With AM05, we obtain for monoclinic GeO$_8$Si$_2$Sn in #10 (-2.4% isotropic strain within the (001) plane) a calculated band gap of 2.54 eV.